Computed values

A vacant hafnium site neighboring a tungsten-on-hafnium substitution in HZO in Pc (polar orthorhombic phase, Hf and Zr in alternate (001) planes, charge -3, spin 1/2, about C1 symmetry, nucleus: Hf with 7 O at 2.07 to 2.21 Å, 3.75 Å from the atom with the most spin) was studied in PBEsol on HSE06 geometries (remark: hardly checked against measurements for such a metal; the isotropic part lacks core polarization), where its isotropic ¹⁷⁷Hf hyperfine coupling a equals 2.21 MHz and its axial ¹⁷⁷Hf hyperfine coupling b (A∥ = a + 2b) equals 0.30 MHz.
Within r²SCAN on HSE06 geometries, a palladium-on-hafnium substitution in monoclinic hafnium oxide (charge -3, spin 1/2, about C1 symmetry, nucleus: Hf with 7 O at 2.05 to 2.32 Å, 2.91 Å from the atom with the most spin) (remark: hardly checked against measurements for such a metal; the isotropic part lacks core polarization) is found to have an isotropic ¹⁷⁷Hf hyperfine coupling a of -4.53 MHz and an axial ¹⁷⁷Hf hyperfine coupling b (A∥ = a + 2b) of 0.26 MHz.
A titanium-on-hafnium substitution neighboring a phosphorus-on-silicon substitution in hafnon (hafnium silicate) (charge -1, spin 1, about Cs symmetry, nucleus: Hf with 8 O at 2.12 to 2.31 Å, 3.6 Å from the atom with the most spin) was studied in PBEsol on HSE06 geometries (remark: hardly checked against measurements for such a metal; the isotropic part lacks core polarization), where its isotropic ¹⁷⁷Hf hyperfine coupling a equals 1.90 MHz and its axial ¹⁷⁷Hf hyperfine coupling b (A∥ = a + 2b) equals 0.16 MHz.